Simulation summary

PBEsol gives Y7AuO12 in P1 (close pair) (remark: doubtful: the cell isn't fully relaxed) an interaction energy of the pair (negative for attraction) of -1.792 eV. r2SCAN gives rhombohedral Au19 Cu14 Pt2 in R-3 (large pair separation) (remark: doubtful) an interaction energy of the pair (negative for attraction) of 0.029 eV. SevenNet-l3i5 (machine-learned potential) gives Pt4LiCu11 in Ama2 (far pair) an interaction energy of the pair (negative for attraction) of 0.019 eV. HSE06 predicts that monoclinic Al5 As2 Sb4 Si1 in Cm (large pair separation) (remark: doubtful: it includes the strain energy of another functional's geometry) has an interaction energy of the pair (negative for attraction) of -0.151 eV. HSE06 gives trigonal In7 Ni1 Se8 in P3m1 (two dopants in close proximity) (remark: doubtful: it includes the strain energy of another functional's geometry) an interaction energy of the pair (negative for attraction) of -2.102 eV. PET-MAD-S 1.6 (machine-learned potential) predicts that monoclinic Al5 Hf4 Sn1 W2 in Cm (two dopants in close proximity) has an interaction energy of the pair (negative for attraction) of 0.171 eV. vdW-DF2 gives YTa7Se4 in Amm2 (middle pair) (remark: doubtful: it includes the strain energy of another functional's geometry) an interaction energy of the pair (negative for attraction) of 0.070 eV. r²SCAN+D3(BJ)-ATM+SOC predicts that CdIn5Ga2As6Sb2 in Cm (far pair) (remark: doubtful: it includes the strain energy of another functional's geometry) has an interaction energy of the pair (negative for attraction) of 0.060 eV. r2SCAN gives Be7FeCu8 in Fd-3m (far pair) (remark: doubtful) an interaction energy of the pair (negative for attraction) of 0.209 eV. HSE03 gives Ag11AuSn4 in Pm (close pair) (remark: doubtful: it includes the strain energy of another functional's geometry) an interaction energy of the pair (negative for attraction) of 0.039 eV. MACE-MPA-0 (machine-learned potential) gives Mo3ScCo8 in C2 (far pair) an interaction energy of the pair (negative for attraction) of -0.241 eV. mBEEF predicts that triclinic Cu1 Mg7 Si4 in P-1 (two dopants in close proximity) (remark: doubtful: it includes the strain energy of another functional's geometry) has an interaction energy of the pair (negative for attraction) of -0.088 eV. PBEsol predicts that tetragonal Cr1 In7 Ni8 in I4/mmm (two dopants in close proximity) (remark: doubtful) has an interaction energy of the pair (negative for attraction) of 0.087 eV. r2SCAN gives HfPb5O8 in Cccm (close pair) an interaction energy of the pair (negative for attraction) of -0.412 eV. MACE-MPA-0 (machine-learned potential) gives monoclinic Ag1 Pd8 Zn1 Zr2 in Cm (two dopants in close proximity) (remark: doubtful: the result may have an error that comes from the set-up or the analysis) an interaction energy of the pair (negative for attraction) of -0.393 eV. HISS gives Ca2Sc2AlZn7 in Pm (far pair) (remark: doubtful: it includes the strain energy of another functional's geometry) an interaction energy of the pair (negative for attraction) of -0.017 eV. SG4 predicts that Mg9Zr3Zn2Cu22 in P31m (middle pair) (remark: doubtful: it includes the strain energy of another functional's geometry) has an interaction energy of the pair (negative for attraction) of 0.045 eV. HSE06 predicts that orthorhombic N4 Ta1 Ti7 in Immm (two dopants in close proximity) (remark: doubtful: it includes the strain energy of another functional's geometry) has an interaction energy of the pair (negative for attraction) of 0.145 eV. rev-vdW-DF2 predicts that orthorhombic In1 Ni3 Ru1 Si7 in Cmc21 (large pair separation) (remark: doubtful: it includes the strain energy of another functional's geometry) has an interaction energy of the pair (negative for attraction) of -0.254 eV. PET-MAD-S 1.6 (machine-learned potential) predicts that triclinic Cu1 S6 Se1 Sn1 Y3 in P1 (two dopants in close proximity) has an interaction energy of the pair (negative for attraction) of -0.157 eV. LDA predicts that a two-dimensional crystal of Mo3 N1 S5 Se6 Ta3 (intermediate pair) (remark: doubtful: it includes the strain energy of another functional's geometry) has an interaction energy of the pair (negative for attraction) of -0.371 eV. r²SCAN+SOC gives Y2Sc2CdIn11 in Cm (far pair) (remark: doubtful: the reference from which the result counts may be unsound) an interaction energy of the pair (negative for attraction) of -0.098 eV. PET-OMAD-S (machine-learned potential) gives a two-dimensional crystal of Cl1 Hf3 Se9 Ti1 Zr1 (intermediate pair) (remark: doubtful) an interaction energy of the pair (negative for attraction) of 0.313 eV. PBE0 predicts that triclinic Cl1 Pd3 Pt3 S11 in P1 (large pair separation) (remark: doubtful: it includes the strain energy of another functional's geometry) has an interaction energy of the pair (negative for attraction) of 0.331 eV. PET-OMat-S (machine-learned potential) predicts that Mn7VB8 in Cc (far pair) has an interaction energy of the pair (negative for attraction) of 0.027 eV. r2SCAN gives triclinic Al7 Ir1 Pd8 in P1 (intermediate pair) (remark: doubtful: the cell, or its vacuum, may be too small for this result) an interaction energy of the pair (negative for attraction) of -0.408 eV. mBEEF predicts that Rb3K3Pd3SiC5 in P3 (far pair) (remark: doubtful: it includes the strain energy of another functional's geometry) has an interaction energy of the pair (negative for attraction) of -0.562 eV. r²SCAN+D3(BJ) gives triclinic C1 In2 O7 Ta2 in P-1 (two dopants in close proximity) (remark: doubtful: it includes the strain energy of another functional's geometry) an interaction energy of the pair (negative for attraction) of -5.199 eV. HSE06 predicts that triclinic Ag4 I4 S1 Te11 in P1 (two dopants in close proximity) (remark: doubtful: the reference from which the result counts may be unsound) has an interaction energy of the pair (negative for attraction) of -0.087 eV. TM predicts that trigonal Bi1 C4 Ga4 Ta7 in P-3m1 (large pair separation) (remark: doubtful: it includes the strain energy of another functional's geometry) has an interaction energy of the pair (negative for attraction) of -0.196 eV. HSE06 gives orthorhombic Cl1 Pd8 Te7 in Pmm2 (intermediate pair) (remark: doubtful: it includes the strain energy of another functional's geometry) an interaction energy of the pair (negative for attraction) of 0.257 eV. PBEsol0 predicts that triclinic C1 In5 N5 Sc1 in P1 (two dopants in close proximity) (remark: doubtful: it includes the strain energy of another functional's geometry) has an interaction energy of the pair (negative for attraction) of -0.366 eV.